With a fit to the RPA's screening (on r²SCAN's bands), we obtain for PdSiSe (Pca2₁) a range-separation parameter of the model dielectric function of 1.34 Å⁻¹.
With a fit to the RPA's screening (on r²SCAN's bands), we obtain for Zn₂₀Si₂₀AsN₃₉ (P1) a range-separation parameter of the model dielectric function of 1.42 Å⁻¹.
Calculations on InAg₃F₆ (P2₁/c) with a fit to the RPA's screening (on r²SCAN's bands) yield a range-separation parameter of the model dielectric function of 1.41 Å⁻¹.
Calculations on Al₂InN₃ (Cmc2₁) with a fit to the RPA's screening (on r²SCAN's bands) yield a range-separation parameter of the model dielectric function of 1.38 Å⁻¹.
Calculations on GaBe₂GeSiN₅ (C222₁) with a fit to the RPA's screening (on r²SCAN's bands) yield a range-separation parameter of the model dielectric function of 1.46 Å⁻¹.
Calculations on GaCuTeS (I2₁2₁2₁) with a fit to the RPA's screening (on r²SCAN's bands) yield a range-separation parameter of the model dielectric function of 1.23 Å⁻¹.
With a fit to the RPA's screening (on r²SCAN's bands), we obtain for Sn₃O₄F₄ (P2/c) a range-separation parameter of the model dielectric function of 1.40 Å⁻¹.
Calculations on CdK₂Te₂ (Ibam) with a fit to the RPA's screening (on r²SCAN's bands) yield a range-separation parameter of the model dielectric function of 1.10 Å⁻¹.
With a fit to the RPA's screening (on r²SCAN's bands), we obtain for ordered Mg₀.₂₅Zn₀.₇₅Te (I-42m) a range-separation parameter of the model dielectric function of 1.14 Å⁻¹.
Calculations on TaCsSe₃ (Cmc2₁) with a fit to the RPA's screening (on r²SCAN's bands) yield a range-separation parameter of the model dielectric function of 1.16 Å⁻¹.
With a fit to the RPA's screening (on r²SCAN's bands), we obtain for VO₅As (P4/n) a range-separation parameter of the model dielectric function of 1.37 Å⁻¹.
With a fit to the RPA's screening (on r²SCAN's bands), we obtain for Ag₈SrBa₃Si₄S₁₆ (P-42m) a range-separation parameter of the model dielectric function of 1.28 Å⁻¹.
With a fit to the RPA's screening (on r²SCAN's bands), we obtain for Cd4OTe3 (I-42m) a range-separation parameter of the model dielectric function of 1.16 Å⁻¹.
Calculations on Sc₂CuSr₂BaLiO₅Te₂ (I-4m2) with a fit to the RPA's screening (on r²SCAN's bands) yield a range-separation parameter of the model dielectric function of 1.31 Å⁻¹.
With a fit to the RPA's screening (on r²SCAN's bands), we obtain for ordered Cd₀.₅Zn₀.₅O (Pna2₁) a range-separation parameter of the model dielectric function of 1.31 Å⁻¹.
Calculations on SiPoO₄ (I4₁/amd) with a fit to the RPA's screening (on r²SCAN's bands) yield a range-separation parameter of the model dielectric function of 1.38 Å⁻¹.
Calculations on LiBC (P6₃/mmc) with a fit to the RPA's screening (on r²SCAN's bands) yield a range-separation parameter of the model dielectric function of 1.35 Å⁻¹.
Calculations on Be₄CaBaN₄ (P4/nbm) with a fit to the RPA's screening (on r²SCAN's bands) yield a range-separation parameter of the model dielectric function of 1.35 Å⁻¹.
With a fit to the RPA's screening (on r²SCAN's bands), we obtain for Tl₂Li₂GeS₄ (C222) a range-separation parameter of the model dielectric function of 1.17 Å⁻¹.
With a fit to the RPA's screening (on r²SCAN's bands), we obtain for AlCd₂CuTe₄ (I-42m) a range-separation parameter of the model dielectric function of 1.15 Å⁻¹.
With a fit to the RPA's screening (on r²SCAN's bands), we obtain for chalcopyrite In₀.₅Ga₀.₅P a range-separation parameter of the model dielectric function of 1.21 Å⁻¹.
With a fit to the RPA's screening (on r²SCAN's bands), we obtain for WSeS (P-3m1) a range-separation parameter of the model dielectric function of 1.36 Å⁻¹.
Calculations on KSbF₅ (P1) with a fit to the RPA's screening (on r²SCAN's bands) yield a range-separation parameter of the model dielectric function of 1.39 Å⁻¹.
Calculations on CsBa2Sr2Ca2H5S4 (I4/mmm) with a fit to the RPA's screening (on r²SCAN's bands) yield a range-separation parameter of the model dielectric function of 1.22 Å⁻¹.
With a fit to the RPA's screening (on r²SCAN's bands), we obtain for BiAuBa₂ (Fm-3m) a range-separation parameter of the model dielectric function of 1.15 Å⁻¹.
Calculations on Ga₄In₄Zn₅S₁₇ (I-4) with a fit to the RPA's screening (on r²SCAN's bands) yield a range-separation parameter of the model dielectric function of 1.25 Å⁻¹.
With a fit to the RPA's screening (on r²SCAN's bands), we obtain for cubic As₄O₆ a range-separation parameter of the model dielectric function of 1.30 Å⁻¹.
Calculations on Sr₃C₄Te (C2/m) with a fit to the RPA's screening (on r²SCAN's bands) yield a range-separation parameter of the model dielectric function of 1.24 Å⁻¹.
With a fit to the RPA's screening (on r²SCAN's bands), we obtain for alpha-AlNaO₂ a range-separation parameter of the model dielectric function of 1.45 Å⁻¹.
With a fit to the RPA's screening (on r²SCAN's bands), we obtain for Li₂H₄TeO₆ (C2/m) a range-separation parameter of the model dielectric function of 1.42 Å⁻¹.
With a fit to the RPA's screening (on r²SCAN's bands), we obtain for Si₂P₂H₇ (P-1) a range-separation parameter of the model dielectric function of 1.14 Å⁻¹.
With a fit to the RPA's screening (on r²SCAN's bands), we obtain for Si₂As₂H₇ (P-1) a range-separation parameter of the model dielectric function of 1.12 Å⁻¹.